First-principles data

CaCdSnF6 in P312 | r2SCAN | electron band mass: 0.78 mₑ
Au8GaSb2 in C2/m | r2SCAN | unscreened plasma energy of the conduction electrons: 4.97 eV | lowest principal unscreened plasma frequency: 4.41 eV | lowest plasmon energy ħω_pl: 10.67 eV | localized surface plasmon resonance quality factor −ε_1/ε_2 at 633 nm: 0.71 | fraction of incident sunlight absorbed by an opaque specimen: 29 % | T_lum (film thickness 10 nm): 22 %